Simulation summary

K₄U₃O₁₀ [No. 65] | r²SCAN+U shifted to the HSE06 gap | direct absorption onset at α = 1 μm⁻¹ 4.47 eV | theoretical absorption threshold measured from the band-gap energy 1.73 eV | direct absorption onset at α = 10 μm⁻¹ 4.74 eV | direct optical absorption coefficient α at λ = 589 nm 0.00 per μm | maximum theoretical PV efficiency for a 0.5-micrometer-thick absorber (direct absorption only) 0.2 %
Cu2ZnB2O6 [P21/c] | r²SCAN shifted to the HSE06 gap | direct absorption onset at α = 1 μm⁻¹ 4.05 eV | theoretical absorption threshold measured from the band-gap energy 0.07 eV | direct absorption onset at α = 10 μm⁻¹ 4.11 eV | direct optical absorption coefficient α at λ = 589 nm 0.00 per μm | maximum theoretical PV efficiency for a 0.5-micrometer-thick absorber (direct absorption only) 0.0 %
Cs2NaInI4 [P2/m] | r²SCAN+rVV10 shifted to the HSE06 gap | direct absorption onset at α = 1 μm⁻¹ 3.60 eV | theoretical absorption threshold measured from the band-gap energy 0.25 eV | direct absorption onset at α = 10 μm⁻¹ 3.94 eV | direct optical absorption coefficient α at λ = 589 nm 0.00 per μm | maximum theoretical PV efficiency for a 0.5-micrometer-thick absorber (direct absorption only) 0.9 %
Ba2LaTaO6 [R-3] | r²SCAN shifted to the HSE06 gap | direct absorption onset at α = 1 μm⁻¹ 5.43 eV | theoretical absorption threshold measured from the band-gap energy 0.27 eV | direct absorption onset at α = 10 μm⁻¹ 5.99 eV | direct optical absorption coefficient α at λ = 589 nm 0.00 per μm | maximum theoretical PV efficiency for a 0.5-micrometer-thick absorber (direct absorption only) 0.0 %
olivine-type Na₂ZnCl₄ | r²SCAN shifted to the HSE06 gap | direct absorption onset at α = 1 μm⁻¹ 6.17 eV | theoretical absorption threshold measured from the band-gap energy 0.03 eV | direct absorption onset at α = 10 μm⁻¹ 6.70 eV | direct optical absorption coefficient α at λ = 589 nm 0.00 per μm | maximum theoretical PV efficiency for a 0.5-micrometer-thick absorber (direct absorption only) 0.0 %
LiTlCrO₄ [No. 173] | r²SCAN shifted to the HSE06 gap | direct absorption onset at α = 1 μm⁻¹ 3.86 eV | theoretical absorption threshold measured from the band-gap energy 0.13 eV | direct absorption onset at α = 10 μm⁻¹ 4.00 eV | direct optical absorption coefficient α at λ = 589 nm 0.00 per μm | maximum theoretical PV efficiency for a 0.5-micrometer-thick absorber (direct absorption only) 0.1 %
CuAuF₄ [No. 2] | r²SCAN shifted to the HSE06 gap | direct absorption onset at α = 1 μm⁻¹ 2.87 eV | theoretical absorption threshold measured from the band-gap energy 0.21 eV | direct absorption onset at α = 10 μm⁻¹ 2.94 eV | direct optical absorption coefficient α at λ = 589 nm 0.00 per μm | maximum theoretical PV efficiency for a 0.5-micrometer-thick absorber (direct absorption only) 5.6 %
MnGe3I8 [R-3m] | r²SCAN+U+rVV10 shifted to the HSE06 gap | direct absorption onset at α = 1 μm⁻¹ 3.09 eV | theoretical absorption threshold measured from the band-gap energy 0.24 eV | direct absorption onset at α = 10 μm⁻¹ 3.21 eV | direct optical absorption coefficient α at λ = 589 nm 0.00 per μm | maximum theoretical PV efficiency for a 0.5-micrometer-thick absorber (direct absorption only) 3.6 %
RbBrO₄ [No. 62] | r²SCAN shifted to the HSE06 gap | direct absorption onset at α = 1 μm⁻¹ 6.36 eV | theoretical absorption threshold measured from the band-gap energy 0.64 eV | direct absorption onset at α = 10 μm⁻¹ 6.86 eV | direct optical absorption coefficient α at λ = 589 nm 0.00 per μm | maximum theoretical PV efficiency for a 0.5-micrometer-thick absorber (direct absorption only) 0.0 %
LaSbO₂Se [No. 63] | r²SCAN shifted to the HSE06 gap | direct absorption onset at α = 1 μm⁻¹ 3.39 eV | theoretical absorption threshold measured from the band-gap energy 0.28 eV | direct absorption onset at α = 10 μm⁻¹ 3.83 eV | direct optical absorption coefficient α at λ = 589 nm 0.00 per μm | maximum theoretical PV efficiency for a 0.5-micrometer-thick absorber (direct absorption only) 1.6 %
Sr₃BrCl₅ [No. 12] | r²SCAN+rVV10 shifted to the HSE06 gap | direct absorption onset at α = 1 μm⁻¹ 6.58 eV | theoretical absorption threshold measured from the band-gap energy 0.30 eV | direct absorption onset at α = 10 μm⁻¹ 7.30 eV | direct optical absorption coefficient α at λ = 589 nm 0.00 per μm | maximum theoretical PV efficiency for a 0.5-micrometer-thick absorber (direct absorption only) 0.0 %
BaNi₂(PO₄)₂ [No. 148] | r²SCAN+U shifted to the HSE06 gap | direct absorption onset at α = 1 μm⁻¹ 5.60 eV | theoretical absorption threshold measured from the band-gap energy 0.00 eV | direct absorption onset at α = 10 μm⁻¹ 5.76 eV | direct optical absorption coefficient α at λ = 589 nm 0.00 per μm | maximum theoretical PV efficiency for a 0.5-micrometer-thick absorber (direct absorption only) 0.0 %
CsTlPu₂Cl₈ [No. 10] | r²SCAN+rVV10 shifted to the HSE06 gap | direct absorption onset at α = 1 μm⁻¹ 5.37 eV | theoretical absorption threshold measured from the band-gap energy 1.76 eV | direct absorption onset at α = 10 μm⁻¹ 5.88 eV | direct optical absorption coefficient α at λ = 589 nm 0.00 per μm | maximum theoretical PV efficiency for a 0.5-micrometer-thick absorber (direct absorption only) 0.1 %
Rb₂Si₃B₂O₁₀ [No. 43] | r²SCAN shifted to the HSE06 gap | direct absorption onset at α = 1 μm⁻¹ 8.13 eV | theoretical absorption threshold measured from the band-gap energy 0.82 eV | direct absorption onset at α = 10 μm⁻¹ 9.00 eV | direct optical absorption coefficient α at λ = 589 nm 0.00 per μm | maximum theoretical PV efficiency for a 0.5-micrometer-thick absorber (direct absorption only) 0.0 %
SrCaLaSbO₆ [No. 7] | r²SCAN shifted to the HSE06 gap | direct absorption onset at α = 1 μm⁻¹ 6.06 eV | theoretical absorption threshold measured from the band-gap energy 0.34 eV | direct absorption onset at α = 10 μm⁻¹ 6.31 eV | direct optical absorption coefficient α at λ = 589 nm 0.00 per μm | maximum theoretical PV efficiency for a 0.5-micrometer-thick absorber (direct absorption only) 0.0 %
CsCm(SeO₄)₂ [No. 147] | r²SCAN shifted to the HSE06 gap | direct absorption onset at α = 1 μm⁻¹ 5.76 eV | theoretical absorption threshold measured from the band-gap energy 0.19 eV | direct absorption onset at α = 10 μm⁻¹ 6.45 eV | direct optical absorption coefficient α at λ = 589 nm 0.00 per μm | maximum theoretical PV efficiency for a 0.5-micrometer-thick absorber (direct absorption only) 0.0 %